According to HSE06 hybrid DFT, CuZn2AlS4 in No. 121 has a calculated energy gap of 3.09 eV.

At the r2SCAN meta-GGA level, Dy6InS4 in No. 12 (remark: 4f levels left out) shows a calculated energy gap of 0.00 eV.